Simulation summary

| Formula | Space group | Functional | Bulk modulus K [GPa] |
|---|---|---|---|
| tetragonal Pt$_4$Ru$_5$ | I4/mmm | r²SCAN | 304 |
| hexagonal AuPd$_6$Sb | P$\bar{6}$m2 | r²SCAN | 170 |
| Zr6InGa | Pm-3 | r²SCAN | 102 |
| cubic Mn$_{13}$Y$_{10}$C$_{18}$ | I$\bar{4}$3m | r²SCAN | 142 |
| orthorhombic Al$_6$GaAu$_2$ | Immm | r²SCAN | 103 |
| orthorhombic MgYbSi | Pnma | r²SCAN | 58 |
| Ni3Ga2 | R-3m | r²SCAN | 180 |
| cubic V$_2$SiO$_7$ | Pa$\bar{3}$ | r²SCAN | 70 |
| monoclinic InLaGeS$_4$ | P2$_1$ | r²SCAN+rVV10 | 22 |
| monoclinic C$_4$H$_6$O$_6$Zn | P2$_1$/c | r²SCAN+rVV10 | 42 |
| monoclinic NpNa$_5$O$_6$ | C2/m | r²SCAN | 60 |
| tetragonal Rh$_3$Ti$_2$Hf | P4/mmm | r²SCAN | 199 |
| hexagonal SnNiMg$_2$ | P6$_3$/mmc | r²SCAN | 77 |
| monoclinic Ga$_2$Ca$_3$Ge$_4$ | C2/m | r²SCAN | 56 |
| NiAs-type VP | P63/mmc | r²SCAN | 123 |
| monoclinic Mg$_3$PtO$_8$B$_2$ | C2/m | r²SCAN | 154 |
| tetragonal ZnAu$_3$Mg$_2$ | P4/mmm | r²SCAN | 104 |
| orthorhombic Sr$_2$SiSe$_4$ | Ama2 | r²SCAN+rVV10 | 35 |
| CaMg2Ga2N4 | Cm | r²SCAN | 130 |
| monoclinic Ga$_5$ZnAg$_4$ | C2/m | r²SCAN | 73 |
| cubic Al$_7$Ni$_3$ | Im$\bar{3}$m | r²SCAN | 126 |
| tetragonal Ir$_8$Fe | I4/mmm | r²SCAN | 344 |
| HfZrIrPd | F-43m | r²SCAN | 183 |
| tetragonal Ni$_{12}$VSc$_3$ | P4/mmm | r²SCAN | 177 |
| monoclinic VZr$_2$Ba$_3$O$_9$ | C2/m | r²SCAN+U | 161 |
| orthorhombic Al$_2$Mn | Cmcm | r²SCAN | 101 |
| Sr6CaSn3N2 | Cmmm | r²SCAN | 42 |
| K7Nb(SO4)6 | R-3 | r²SCAN | 27 |
| tetragonal PtRh$_2$Sc | P4/mmm | r²SCAN | 211 |
| cubic caesium dodecaborate | Fm$\bar{3}$ | r²SCAN | 11 |
| rhombohedral AuPt$_2$Mg$_4$ | R$\bar{3}$m | r²SCAN | 94 |
| rhombohedral ZnTiMoP$_3$O$_{12}$ | R3c | r²SCAN+U | 137 |